Computed values

When calcium gold antimonide (Ca3Au8Sb3) (C2/m) is calculated with r2SCAN, the states at the Fermi level per eV per atom of its element (Ca 3d) is 0.24, the states at the Fermi level per eV per atom of its element (Au 5d) is 0.083, the states at the Fermi level per eV per atom of its element (Sb 5s) is 0.023 and the states at the Fermi level per eV per atom of its element (Sb 5p) is 0.48.
When intermetallic Rh5Ir (C2/m) is calculated with r2SCAN, the width of hyperbolic range is 0.00 eV and the mean interband ε2 from 800 to 2500 nm is 65.
When V3S4 (C2/m) is calculated with r2SCAN, the sunlight absorbed by an opaque piece is 64 %, the daylight through a 10 nm film is 46 %, the width of hyperbolic range is 0.00 eV and the mean interband ε2 from 800 to 2500 nm is 8.5.
When intermetallic BaMg11Zn (C2/m) is calculated with r2SCAN, the interband ε2 (3 eV) is 4.7 and the interband ε2 (5 eV) is 1.1.
We ran r²SCAN+U on sodium barium chromium fluoride (NaBaCrF6) (P312) and found that its electron mass (in the ab plane) is 13 m_e and its electron mass (along c) is 11 m_e.
When sodium silver gallium oxide (NaAgGa2O4) (I-4) is calculated with r2SCAN, the field gradient Vzz (O) is 6.18 ×10²¹ V/m², the field gradient's asymmetry (O) is 0.87, the quadrupole coupling size (O) is 3.83 MHz and the highest NQR line (O) is 1.03 MHz.
When Ca2Ag3In5 (Cmc21) is calculated with r2SCAN, the mean Bader basin volume (Ca) is 15.1 Å³, the mean Bader basin volume (Ag) is 25.0 Å³ and the mean Bader basin volume (In) is 26.3 Å³.
We ran r2SCAN on intermetallic NiAuGa4 (P4/mmm) and found that its bulk modulus is 108 GPa.
We ran r²SCAN+U on WO(AsO4) (C2/c) and found that its elastic constant (C11) is 276 GPa, its elastic constant (C12) is 39.6 GPa, its elastic constant (C13) is 113 GPa, its elastic constant (C22) is 51.4 GPa, its elastic constant (C23) is 36.6 GPa and its elastic constant (C33) is 254 GPa.
When Ba2Mg6In3 (P-62m) is calculated with r2SCAN, the permittivity at 633 nm (ε1) is -2.9 and the permittivity at 633 nm (ε2) is 14.
When lithium barium copper fluoride (Li4BaCu3F12) (Im-3) is calculated with r2SCAN, the gap slope with pressure is -4.1 meV/GPa, the computed gap slope with log volume is 0.29 eV, the computed least direct gap slope with log volume is 0.31 eV, the log moment slope with log volume is 0.05 and the hydrostatic bulk modulus is 69.6 GPa.
We ran r²SCAN+rVV10 on Ta4CTe8 (Pbam) and found that its states at Fermi level with spin-orbit coupling is 0.32 per eV per atom.